First-principles data

HSE06-D3//r2SCAN+rVV10 run on AlMe2Cl adsorbed on α-cristobalite SiO2(101) with 4.9 Si-CH3 per nm², molecular adsorption, coverage 0.61 nm⁻² (remark: not checked against measurements; counts from the monomer, though the vapour can be largely dimers) finished: binding energy to the surface (negative if bound) = -0.47 eV
RPBE-D3//r2SCAN+rVV10 run on acetylacetone (enol) adsorbed on a free monolayer of WSe2, molecular adsorption, coverage 0.66 nm⁻² (remark: not checked against measurements) finished: binding energy to the surface (negative if bound) = -0.58 eV
RPBE-D3//r2SCAN+rVV10 run on WCl5 on fluorinated alpha-Al2O3(0001) with 15.3 bridge-bonded F per nm², molecular adsorption, coverage 0.73 nm⁻² (remark: not checked against measurements) finished: binding energy to the surface (negative if bound) = -0.43 eV
optB88-vdW//rev-vdW-DF2 run on Mo(C6H6)2 on O/Mo(110) at an O precoverage of 9.1 atoms/nm², simulation cell of 1.75 nm² in the surface plane (remark: the same calculation in rev-vdW-DF2 missed its lab check on clean surfaces) finished: ΔE_ads (negative for stable adsorption) = -1.70 eV, weakening of adsorption relative to the clean surface (positive if weaker) = 0.19 eV
rev-vdW-DF2//r2SCAN+rVV10 run on MoCl5 adsorbed on AlN(0001), with NH2 on three in four of the top Al atoms and NH3 on the rest, coverage 1.00 per nm², intact (remark: not checked against measurements; the gap nearly closes, so it's sensitive to the cell and method; the slab has an unscreened polarization field; at best metastable, as a reacted form is lower in r2SCAN+rVV10) finished: binding energy to the surface (negative if bound) = -0.59 eV
r2SCAN+rVV10 in VASP run on SiMe3(OH) adsorbed on Si(100)-(2×1), with one OH and one H on each dimer, and every OH on the same side of the row, molecular adsorption, coverage 0.85 nm⁻² (remark: not checked against measurements) finished: binding energy to the surface (negative if bound) = -0.85 eV
rev-vdW-DF2//r2SCAN+rVV10 run on SF6 on hydroxylated m-HfO2(-111) (2.3 terminal OH, 2.3 bridging OH, 2.3 H2O per nm²), molecular adsorption, coverage 0.76 nm⁻² (remark: not checked against measurements) finished: binding energy to the surface (negative if bound) = -0.23 eV
rev-vdW-DF2//r2SCAN+rVV10 run on EtOH adsorbed on fluorinated bixbyite Y2O3(111), with 3.1 bridging F per nm², molecular adsorption, coverage 0.52 nm⁻² (remark: not checked against measurements) finished: binding energy to the surface (negative if bound) = -1.17 eV
optB88-vdW//rev-vdW-DF2 run on HCOOH adsorbed on Ru(10-15) precovered with 0.6 cymene per nm², 1.69 nm² cell, cymene: p-cymene (remark: the same calculation in rev-vdW-DF2 missed its lab check on clean surfaces; an adsorbed state may be short-lived; the search may have missed a lower arrangement of the layer) finished: ΔE_ads (negative for stable adsorption) = -1.36 eV
optB88-vdW//rev-vdW-DF2 run on RhCl(PF3)2 adsorbed on Rh(111) precovered with 5.7 NH per nm², 1.57 nm² cell (remark: the same calculation in rev-vdW-DF2 missed its lab check on clean surfaces) finished: ΔE_ads (negative for stable adsorption) = -3.23 eV
HSE06-D3//r2SCAN+rVV10 run on Ru(EtCp)2 adsorbed on a free monolayer of h-BN, molecular adsorption, coverage 0.74 nm⁻² (remark: not checked against measurements) finished: binding energy to the surface (negative if bound) = -0.76 eV
HSE06-D3//r2SCAN+rVV10 run on F2 adsorbed on fluorinated monoclinic ZrO2(-111), with 18.0 F per nm², coverage 0.75 per nm², intact (remark: not checked against measurements; the surface is metastable, as it has a lower form; at best metastable, as a reacted form is lower in r2SCAN+rVV10) finished: binding energy to the surface (negative if bound) = -0.09 eV
RPBE//rev-vdW-DF2 run on W(110) with adsorbed WBr4 (remark: the same calculation in rev-vdW-DF2 missed its lab check; some starts fell apart, so it may be short-lived) finished: ΔE_ads (negative for stable adsorption) = -3.65 eV, formation energy referenced to solid W and gas-phase HBr and H2 = -3.96 eV
ωB97M-V//r2SCAN+rVV10 run on ZrCl4/Si0.5Ge0.5(100) with OH bonded to the dimer Si and H bonded to the dimer Ge, alternating from side to side along the row, molecular adsorption, coverage 0.82 nm⁻² (remark: not checked against measurements; one random arrangement of the alloy) finished: binding energy to the surface (negative if bound) = -1.35 eV
ωB97M-V//r2SCAN+rVV10 run on BF3 adsorbed on the clean β-Ga2O3(010) surface, molecular adsorption, coverage 0.73 nm⁻² (remark: not checked against measurements; the surface is metastable, as it has a lower form) finished: binding energy to the surface (negative if bound) = -2.53 eV
ωB97M-V//r2SCAN+rVV10 run on HF adsorbed on a diamond (111) slab with each outermost C capped by one H, molecular adsorption, coverage 1.14 nm⁻² (remark: not checked against measurements) finished: binding energy to the surface (negative if bound) = -0.11 eV